gas-phase dissociation SeMeBr⁻ → SeBr + CH3⁻
functional: ωB97M-V//ωB97X-D3(BJ)
remark: not checked against measurements
dissociation energy at 0 K: 4.08 eV